Simulation summary

Calculations on ordered Ba₀.₂₅Ca₀.₇₅Te₀.₅Se₀.₅ in P4/nmm with r2SCAN+rVV10 yield an average volume per atom of 31.6 A^3/atom.
Calculations on RaHfTe₃ in Pnma with r2SCAN+rVV10 yield a formation energy per atom of -1.39 eV/atom.
With r2SCAN+rVV10, we obtain for CaAl₃(21-30) surface in P6₃/mmc (remark: perhaps lowered by a distortion) a surface energy of 0.92 J/m2.
Calculations on SiSe₂ (silicon(IV) selenide) in I-42d with QSGW with the vertex yield a fundamental gap from vertex-corrected quasiparticle self-consistent GW of 4.09 eV and an Eg^dir (QSGW + vertex) of 4.21 eV. In the lab, SiSe2 (phase not stated) shows a band gap of 2.4 eV.